At the DD-PBE0 on HSE06 geometries level, a defect pair of Zr-site La and an O-site vacancy in baddeleyite (ZrO₂) (charge -2, spin 1/2, on the O site with 3 Zr at a mean 2.09 Å, about C1 symmetry, nucleus: O with 4 Zr at 2.11 to 2.46 Å, 2.46 Å from the atom with the most spin) shows an isotropic ¹⁷O hyperfine constant A_iso of -5.83 MHz, an A_dip(¹⁷O) (A∥ = A_iso + 2A_dip) of -0.98 MHz, an e²qQ/h for ¹⁷O of -0.82 MHz and a site spin magnetisation (Voronoi-cell integration) of 0.010 electrons.
At the HSE06 at r2SCAN's lattice level, a defect pair of Zr-site Al and Hf-site Si in ordered Hf₀.₅Zr₀.₅O₂ (Pc) (polar orthorhombic phase, Hf and Zr in alternate (001) planes, charge -1, C1 symmetry, atom: the defect's Si, with 5 O as neighbours) shows an Einstein frequency along the stiffest axis (all other atoms fixed, 96-site supercell, single k-point) of 520 cm-1.
At the rev-vdW-DF2 level, the band of the O-H stretch of OH bonded to Ga (one mode per cell) at the reacting site before the step O-AlCl2* + H2O → O-AlCl(OH)* + HCl (earlier: AlCl3 monomer binds at O-H and loses Cl as HCl) on InGaZnO₄ (amorphous, surface OH: 6.9 nm⁻²) (cell area 1.2 nm²) (remark: not checked against measurements; one small patch, and a learned potential made the glass) shows an integrated IR absorption intensity per cell, polarised along the surface normal of 8.5 km/mol.
According to harmonic transition-state theory on rev-vdW-DF2, Rh(Me-amd)(CO)₂* → Rh(CH₃NC(CH₃)NCH₂)(CO)₂* + H* on Rh(111) with 10.2 Si nm⁻² preadsorbed (1.57 nm² cell, Me-amd: N,N'-dimethylacetamidinate) (remark: this method missed its lab check on clean surfaces' barriers; the surface itself rearranges; may be too fast, as any rise to the separated fragments isn't counted) has a log10 k_fwd (s⁻¹) at 200 °C of -0.6, a log10 k_fwd (s⁻¹) at 300 °C of 1.7 and a log10 k_fwd (s⁻¹) at 400 °C of 3.4.
At the r2SCAN+rVV10 level, a single Pt adatom on monolayer h-BN under 3% of biaxial tension shows a shortest distance to an B atom at the transition state of the lowest-barrier hop of 2.13 Å, a saddle-point height over the outermost atom of the clean surface, lowest-energy hopping path of 2.07 Å, a Bader partial charge at the lowest-barrier hop's transition state of -0.10 e and a magnitude of the adatom's Hirshfeld magnetic moment (spin only) at the easiest hop's transition state of 0.00 μ_B.
According to r2SCAN with a full core hole, the mean spectrum of 8 random O atoms in amorphous oxide with a metal composition of In:Ga:Zn = 1:4:1 (pristine, quenched model 3, 1 eV broadening, energies calibrated against the measured ZnO peak) (remark: not checked against measurements; a learned potential made the glass) has an O K-edge absorption cross section at the 1st of 2 peaks of 1.00 Mb and an absolute height of the 2nd of 2 peaks in the oxygen K-edge absorption spectrum of 0.78 Mb.
According to r2SCAN+rVV10 on rescaled r2SCAN geometries, B in an interstitial position in Ni₂Si (Pnma) (other low-energy B site, coordination shell 6 Ni + 3 Si, distance to nearest ideal Si position 1.30 Å) (remark: not checked against measurements) has an energy relative to the most stable r2SCAN site (B with 5 Ni and 3 Si neighbors) excluding zero-point energy of 0.08 eV.
According to r2SCAN+rVV10//rev-vdW-DF2, the reaction CuH* → Cu* + H* on Al/Cu-terminated η2-CuAl(001) (axes b < c < a) (remark: this method puts whole depositions too far uphill) has a ΔE_rxn (species adsorbed separately) of 0.74 eV.
According to RPBE on rescaled r2SCAN geometries, interstitial O in VC (Fm-3m) (most stable site, O takes a site of C and pushes that atom out, O next to 6 V and 1 C, host C displaced off the lattice sites, O taken from H2O with release of H2) (remark: not checked against measurements; run without spin, though r2SCAN would give the crystal moments) has a solution energy without ZPE correction of 2.92 eV and a heat of solution with the ZPE correction calculated in r2SCAN of 2.69 eV.
According to LAK ΔSCF on r2SCAN geometries, an O atom (neighbours Zn at 1.94 Å (which has 4 O), Zn at 1.98 Å (4 O), Zn at 2.02 Å (4 O), In at 2.13 Å (4 O); 2.59 Å from the defect) at an O vacancy holding two H (charge 0; as two H on metals; the missing O was bonded to 1 In and 3 Zn; nearest metals Zn at 1.8 Å, In at 1.8 Å, Zn at 2.2 Å, Zn at 2.7 Å and In at 3.2 Å) in amorphous InZnO_x (In/Zn = 1/2) (remark: not checked against measurements; a learned potential made the glass) has an O 1s core-level binding energy shift relative to the O average in the defect-free film of -0.01 eV.
At the r2SCAN+rVV10 level, the reaction AlCH3(g) + H* → AlH(CH3)* (insertion in a surface bond) at a surface N atom on hydrogen-covered AlN(0001̄) (one top atom in four left bare, the rest capped with H, 1.00 nm² cell) (remark: not checked against measurements) shows an E(TS) − E(adsorbed reactants) of 0.82 eV, an E_TS relative to the separated reactants of -0.87 eV and an energy barrier in the reverse direction of 2.18 eV.
At the HSE06 ΔSCF on r2SCAN geometries level, Al-site Cu in B3 AlAs (charge -2, atom: As with 1 Cu at 2.39 Å and 3 Al at 2.41 Å, 2.4 Å from the defect) (remark: such values missed their lab check; one k-point can split like atoms by about 0.3 eV) shows a binding-energy shift of the As 3d photoemission peak from its position in the defect-free material of -1.21 eV.
According to RPBE//r2SCAN+rVV10, the etch step *GeF + *O + HF(g) + HF(g) → *GeF-F + *O-H + HF(g) (HF splitting its H-F bond over GeF and O, with a second HF as the proton's relay) on fluorinated rutile GeO₂(110) with 5.6 terminal and 5.6 bridging F per nm² (1.07 nm² surface cell) (remark: not checked against measurements; sensitive to the slab's thickness) has a simultaneous adsorption energy of both reactant molecules (below zero when bound) of -0.15 eV.
At the transition-state theory on PBEsol with r2SCAN+rVV10's prefactor level, an isolated Al adatom at the A-type step (square microfacet) of Ag(111) (remark: the same calculation in r2SCAN+rVV10 missed its lab check on barriers; the adatom is metastable, as it's lower once it enters or rearranges the surface) shows a step-down hop rate per path at 25 °C of 280000 s⁻¹, a step-down hop rate per path at 100 °C of 7.4e+06 s⁻¹, a step-down hop rate per path at 250 °C of 3.1e+08 s⁻¹ and a step-down hop rate per path at 400 °C of 2.4e+09 s⁻¹.
According to ωB97X-D3(BJ), gas-phase abstraction from Si(CH₃)₄ by atomic fluorine to form Si(CH₂)(CH₃)₃ and HF has a reaction entropy ΔS_r (298 K, 1 bar) of 47.9 J/(mol K) and a ΣZPE(products) − ΣZPE(reactants) of -11.9 kJ/mol.
According to DFT-PBEsol, the band of the O-H stretch of OH bonded to Hf (one mode per cell) at the reacting site before the step O-HfCl2(OH)* + H2O → O-HfCl(OH)2* + HCl (earlier: HfCl4 binds at O-H and loses Cl as HCl, then H2O replaces the grafted group's Cl with OH, releasing HCl) on OH-terminated α-cristobalite SiO₂(101) with 4.9 single Si-OH groups per nm² (cell area 1.6 nm²) (remark: such values missed their lab check in r2SCAN+rVV10) has a harmonic wavenumber of 3700 cm-1.
At the DFT-HSE06 level, Sr on Hf's site next to W on Hf's site in monoclinic HfO2 (P21/c) (charge +1, spin 1/2, about C1 symmetry) (remark: this charge is never the stable one) shows an integrated spin density summed over all Hf sites of -0.03 electrons, an integrated spin density summed over all O sites of 1.01 electrons, an integrated spin density summed over all Sr sites of 0.02 electrons and an integrated spin density summed over all W sites of 0.00 electrons.
According to DD-PBE0 on HSE06 geometries, In on Si's site next to Se on Si's site in diamond cubic Si (Fd-3m) (charge 0, spin 1/2, about C3v symmetry, nucleus: Si with 4 Si at 2.35 to 2.36 Å, 5.82 Å from the atom with the most spin, mean of 6 alike) (remark: probably depends on the cell's size; the isotropic part lacks core polarization) has a ²⁹Si isotropic hyperfine coupling constant of -19.4 MHz and an anisotropic HF interaction constant b for ²⁹Si (defined by A∥ = a + 2b) of -0.53 MHz.
At the DFT-r2SCAN level, a Ga atom (bonded to 4 O; 3.73 Å from the defect) (the lower in coupling of 2 such) at an O vacancy holding one H (charge -1; as H on metal; the missing O was bonded to 3 Ga; nearest metals Ga at 1.6 Å, Ga at 1.7 Å, Ga at 2.2 Å, Zn at 3.3 Å and Ga at 3.5 Å) in amorphous GaZnO_x (Ga/Zn = 2/1) (remark: such values missed their lab check; a learned potential made the glass; metals trap two of the electrons) shows a C_Q(⁷¹Ga) of -12.8 MHz and a quadrupole asymmetry parameter η of 0.53.
According to r2SCAN+rVV10//rev-vdW-DF2, the reaction Ti(CH3)Cl3* → Ti(CH2)Cl3* + H* on Si-terminated C54-TiSi2(111) precovered with 5.9 I per nm² (1.36 nm² cell) (remark: the same calculation in rev-vdW-DF2 missed its lab check on clean surfaces' barriers; the layer has a lower arrangement that the search missed; the surface itself rearranges; it binds differently on the clean surface) has a change in apparent activation energy relative to the clean surface, both measured from the gas phase of 1.59 eV.
According to HSE06 on r2SCAN geometries, an O atom (bonded to 3 In; 3.72 Å from the defect) at an O vacancy holding one H (charge +1; as H on metal; the missing O was bonded to 3 In and 1 Ga; nearest metals In at 2.2 Å, In at 2.2 Å, In at 2.2 Å, Ga at 2.3 Å and Ga at 4.0 Å) in amorphous In-Ga oxide (In:Ga = 2:1) (remark: such values missed their lab check; a learned potential made the glass) has a C_Q(¹⁷O) of -5.73 MHz.
At the DFT-r2SCAN level, a defect pair of Si-site B and a Si-site vacancy in zincblende Si₀.₅Ge₀.₅ (F4̄3m) (ordered alloy, total magnetic moment 0 μB for q = +1 and 1 μB for q = 0) (remark: the same atoms are lower as another defect; one charge would lose its carrier to a band; this method missed its lab check) shows a donor level (0/+) above E_v of -0.03 eV and a donor level (0/+) below E_c of 0.80 eV.
According to B3LYP-D4/C-PCM, the second intermediate in the aqueous cleavage of the Si-Si bond of SiH(SiH₃)₂-SiH₃ (a cluster model of silicon) by OH⁻ (4 further explicit waters, etchant at 1 mol/L, associative path; at this point: with the bond broken and a new group on the center) has a distance between the central Si and the leaving Si of 4.131 Å, an interatomic distance between Si and O in the new bond of 1.670 Å and an angle between the newly formed bond and the leaving-group bond of 45 °.
According to rev-vdW-DF2, Al(C₂H₅)Br adsorbed on the ZrAl₃(110) surface, D0₂₃ structure, Al-terminated (remark: this method missed its lab check) has a formation energy relative to Al(s), HBr(g), CH₄(g) and H₂(g) of -0.99 eV.
At the rev-vdW-DF2 level, the formation of SiH₃SiH₂* and HCl* from Si₂H₆* and Cl* on the silicon-terminated TiSi(210) surface (indexed with b < c < a) (remark: this method missed its lab check; an adsorbate has partly split; only an estimate, as no saddle converged) shows an E_a relative to separately adsorbed reactants of 1.18 eV.
According to ωB97X-D3(BJ), the saddle point for the gas-phase BH(CH₃)₂ + H₂ → BH₂CH₃ + CH₄ protonolysis reaction (reaction path with 2S+1 = 1) has a distance between the B and C atoms of the bond being broken of 1.77 Å, a B-C Mayer bond order (breaking bond) of 0.71, a breaking H-H bond distance of 1.09 Å, a Mayer bond order (MBO) of the H–H bond being broken of 0.36, a B···H separation in the nascent bond of 1.29 Å and a MBO of the forming B–H bond of 0.55.
At the B3LYP-D4/C-PCM level, the first intermediate in the aqueous cleavage of the Si-N bond of Si(NH2)2(OH)-N(SiH3)2 (a cluster model of silicon nitride) by H2F3⁻ (3 further explicit waters, etchant at 1 mol/L, associative path; at this point: adduct) shows a distance between the central Si and the leaving N of 1.765 Å, an interatomic distance between Si and F in the new bond of 1.717 Å and an angle between the newly formed bond and the leaving-group bond of 96 °.
According to DFT-HSE06, an O vacancy with added N near the interface of amorphous Al2O3 on amorphous InGaZn4O7 (2.2 Å into the amorphous InGaZn4O7 from interface 1) (remark: one site in one model; a lower structure may be missing; the defect moves or rebonds away from this site; includes a wider rearrangement of the stack; not checked against measurements) has a reaction energy for defect passivation using N₂ molecules as source or sink of atoms, Fermi level at the middle of the amorphous InGaZn₄O₇ band gap (exothermic negative) of 1.37 eV and a DFT reaction energy of NH₃ passivation with 3/2 H₂ by-product, E_F at mid-gap in amorphous InGaZn₄O₇ (negative values exothermic) of 2.48 eV.
According to r2SCAN ΔSCF, an In atom (neighbours O at 2.04, 2.09, 2.12 and 2.12 Å; nearest metal In at 3.10 Å; 3.42 Å from the defect) at interstitial H (charge +1; as a hydroxyl; nearest metals In at 2.6 Å, In at 2.6 Å, In at 2.6 Å, In at 2.7 Å and In at 2.8 Å) in non-crystalline In₂O₃ (remark: not checked against measurements; a learned potential made the glass; without the cell's charged background, about 0.2 eV higher per unit of positive charge) has an In 3d core-level binding energy shift relative to the In average in the defect-free film of 0.41 eV.
According to optB86b-vdW on r2SCAN geometries, Mn migration by the vacancy mechanism in TaN (P-6m2) (on N's site, paired with a vacancy of N) (remark: not checked against measurements; activation energies built on it missed their lab check) has a migration barrier within the (001) plane of 3.77 eV and a maximum saddle-point energy of the dopant-moving jumps, with the lowest dopant–vacancy pair as zero of 2.77 eV.
According to RPBE//r2SCAN+rVV10, the reaction MgCl2(DME)* + 2 H* (on O) → Mg vacancy holding 2 H + MgCl2(DME)(g) (DME = 1,2-dimethoxyethane) at a top Mg atom (originally bonded to 5 O) on bare MgO(100) (1.41 nm² cell) (remark: not checked against measurements; a state may be metastable) has a desorption energy (E_des) of the etch product of 0.73 eV.
At the r2SCAN+rVV10 on r2SCAN geometries level, one Ge interstitial in carbon-doped oxide (SiCOH) with a methyl-to-Si ratio of 1/3 (q = +1 e, Fermi level in mid-gap, arithmetic mean over the global-minimum sites of the cells) (remark: not checked against measurements; the glass is a bond-switching model) shows an insertion energy relative to bulk Ge of 3.09 eV and a solution energy relative to an isolated Ge atom of -0.97 eV.